Calculated properties

Calculations on CaLaCrTaO6 (Pc, No. 7) with r²SCAN+U yield a mean Ca Bader volume of 11.9 Å3, a mean La Bader volume of 17.9 Å3, a mean Cr Bader volume of 10.1 Å3, a mean Ta Bader volume of 8.9 Å3 and a mean O Bader volume of 13.3 Å3. Calculations on the silver indium gallium bromide AgInGa2Br8 (P-3, No. 147) with r²SCAN+rVV10 yield a mean Ag Bader volume of 19.8 Å3, a mean In Bader volume of 35.1 Å3, a mean Ga Bader volume of 12.6 Å3 and a mean Br Bader volume of 35.6 Å3. With r²SCAN+rVV10, we obtain for C4H6I2S3 (P21/c, No. 14) a mean C Bader volume of 9.3 Å3, a mean H Bader volume of 6.3 Å3, a mean S Bader volume of 25.4 Å3 and a mean I Bader volume of 44.8 Å3. With r²SCAN+rVV10, we obtain for C11H21O2P (P-1, No. 2) a mean C Bader volume of 9.0 Å3, a mean H Bader volume of 6.7 Å3, a mean P Bader volume of 6.4 Å3 and a mean O Bader volume of 17.6 Å3. Calculations on intermetallic Ca2Ni17 (R-3m, No. 166) with r2SCAN yield a mean Ca Bader volume of 12.1 Å3 and a mean Ni Bader volume of 12.4 Å3. With r2SCAN, we obtain for intermetallic Y3IrPt2Zn3 (P-62m, No. 189) a mean Y Bader volume of 14.9 Å3, a mean Ir Bader volume of 25.2 Å3, a mean Pt Bader volume of 28.4 Å3 and a mean Zn Bader volume of 15.9 Å3. With r2SCAN, we obtain for intermetallic Cr13Mn3 (Amm2, No. 38) a mean Cr Bader volume of 13.3 Å3 and a mean Mn Bader volume of 13.6 Å3. Calculations on the potassium aluminum antimonide K8AlSb4 (Fd-3m, No. 227) with r²SCAN+rVV10 yield a mean K Bader volume of 25.2 Å3, a mean Al Bader volume of 12.8 Å3 and a mean Sb Bader volume of 65.5 Å3.